{"compound": "As dangling bond (back-bonded to two Ga and one Al) near the Al2O3/As-terminated GaAs(001) interface", "system": "1.0 Å into the GaAs from interface 2, the lower As-terminated (001) face of GaAs against Al2O3, total charge 0, reaction: As• + H2 → As-H + H", "method": "r²SCAN", "remark": "one path at one site in one model; the released atom ends up bonded, not free; not checked against measurements", "energy of the initial state relative to the neutral passivated site alone and a free H atom [eV]": -1.62, "energy of the transition state relative to the neutral passivated site alone and a free H atom [eV]": -1.14}